First-principles data

compound & space group & method & magnetic moment [μB per atom] \\
\hline
Ca3Ag4Al7 & C2/m & r²SCAN & 0.00 \\